ScInO3 [R3c], (11-20) surface, 8.1 Å film by r2SCAN -> ionization potential 6.79 eV
hexagonal Na₃Bi [P6₃/mmc] by PBEsol -> atomic volume 29.0 Å³/atom
Li₂CdZnF₆ [R3], Na-for-Li substitution (3-fold site), 1 in 8 by PBEsol -> lattice parameter a 5.284 Å, c-axis length 14.19 Å, average nearest-neighbor distance at the 3-coordinate dopant site 2.145 Å, relative change in mean atomic volume 2.938 %
HfZrCN [R3m] by r2SCAN -> average DOS within approximately ±0.4 eV of the Fermi level 0.227 states/eV per atom
AuCu3O2 [R-3m], (0001) surface, 8.7 Å film by WC (remark: doubtful: it includes the strain energy of another functional's geometry) -> γ_surf 0.70 J/m2
CoNi₂Cu (110) surface [Pmm2], 4.0 Å film by PBEsol -> average DOS within approximately ±0.2 eV of the Fermi level 1.250 states/eV per atom, spin polarisation near the Fermi level -69.56 %, largest local magnetic moment (spin contribution) 1.809 μB
TiCrS₄ [P2/m] by rev-vdW-DF2 -> atomic volume 17.6 Å³/atom
SnSiO4 [Cmmm], (010) surface, 9.7 Å film by PBEsol -> γ_surf 1.35 J/m2
Sc2InGaN4 [P4/mmm], (110) surface, 4.5 Å film by PBEsol -> ionization potential 4.05 eV
Ga₄AlP₅ (100) surface [Imm2], 5.8 Å film by HSE06@PBE -> computed electronic band gap 1.15 eV
cubic K₂PtBr₆ (111) surface [Fm3̄m], 17.3 Å film by r2SCAN -> electron affinity 5.06 eV
4H-SiC [P63mc], (10-10) surface, 10.7 Å film, hydrogen-capped by HSE06@PBE -> computed minimum vertical band gap 3.576 eV; vs expt.: bulk SiC (3C, F-43m): smallest direct gap = 5.8 eV (X5v-X1c critical point transition, assigned with band calculation, reflectivity)
trigonal Te (101̄1) surface, 9.5 Å film by PBE -> electron affinity 4.39 eV; vs expt.: Te (P3121): electron affinity = 4.44 eV (298 K)
Pt₂Ni₂SiGe₃ [Pm], neutral Pt vacancy defect (next to 4 Ge, 4 Ni and 2 Si), 32-atom cell, from the pure elements by SevenNet-l3i5 (machine-learned potential) -> ΔEf 1.68 eV
CuPt-ordered In₂PAs (112̄0) surface, 8.5 Å film by PBE0@PBE -> electron affinity 3.43 eV
double perovskite Ba₂CaOsO₆ (110) surface, 11.9 Å film by PBE (remark: doubtful) -> magnetic moment per atom 0.20 μ_B/atom
GaAlS₃ (100) surface [C2/m], 7.6 Å film by r2SCAN -> ionization potential 6.53 eV
Sn3Pb3Ge6Si8 [Pm] by PET-MAD-S 1.6 (machine-learned potential) -> heat of formation 0.21 eV atom⁻¹
L12 Fe₃Pt, neutral Fe vacancy defect, 32-atom cell by PBEsol -> avg. 1NN radial relaxation around the defect (+ outward, − inward) -0.048 Å, displacement d_max of the most displaced host atom 0.070 Å
Cd2Zn2TeSe3 [R3m] by LDA -> me* 0.06 m0
Cs₂CuF₆ [Fm3̄m], O-for-F substitution, 4.17% O by PBEsol -> lattice parameter a 8.847 Å, average distance from the dopant site to its nearest neighbor 1.755 Å, relative change in mean atomic volume -0.100 %
4H-SnS₂, isolated sheet, 3 layers by r2SCAN+D3(BJ) -> ionization potential 6.98 eV; vs expt.: SnS2 (P-3m1): ionisation energy = 6.44 eV (single crystal, 300 K, slight surface contamination, possible band bending, XPS)
Cd₂STe (112̄0) surface [P3m1], 8.6 Å film by LDA -> mean nearest-neighbour (NN) spacing 2.531 Å, film thickness (nucleus to nucleus) 7.462 Å, minimum atomic pair distance r_min 2.433 Å
TlGaSeTe [R3m], isolated sheet, 1 layer by SCAN (remark: doubtful) -> ionization potential 5.23 eV
Ga₃As₂Sb (100) surface [Imm2], 8.3 Å film by PBE (remark: doubtful: it includes the strain energy of another functional's geometry) -> γ_surf 0.51 J/m2
Pb2ZrTiO6 [Amm2], neutral O vacancy (next to 1 Zr), 30-atom cell by PBE -> avg. 1NN radial relaxation around the defect (+ outward, − inward) 0.353 Å, displacement d_max of the most displaced host atom 0.635 Å
In₄Ga₄As₄Bi₃Sb [R3m] by PBEsol -> theoretical density 6.283 g/cm3, mean nearest-neighbour (NN) spacing 2.566 Å, lattice parameter a 8.739 Å, c-axis length 21.41 Å, mean nearest-neighbour (NN) distance of bismuth for a coordination number of 4 2.752 Å, mean nearest-neighbour (NN) distance of antimony for a coordination number of 4 2.707 Å
RuNiGe₂ [P2₁] by r2SCAN (remark: doubtful) -> average DOS within approximately ±0.2 eV of the Fermi level 0.170 states/eV per atom
ScAlO₃ (112̄0) surface [R3c], 5.1 Å film by LDA (remark: doubtful: it includes the strain energy of another functional's geometry) -> γ_surf 1.89 J/m2
3C-GaP, Pb-for-Ga substitution, 1 in 16 by MACE-MPA-0 (machine-learned potential) -> substitutional energy 2.01 eV
NaLaZr₂O₆ [Imm2], neutral La antisite on the Na site, 40-atom cell by r2SCAN -> avg. 1NN radial relaxation around the defect (+ outward, − inward) -0.084 Å, displacement d_max of the most displaced host atom 0.156 Å
ZnGeCl₆, neutral Zn vacancy defect in a sheet, 32-atom cell by PBE -> electron affinity 7.62 eV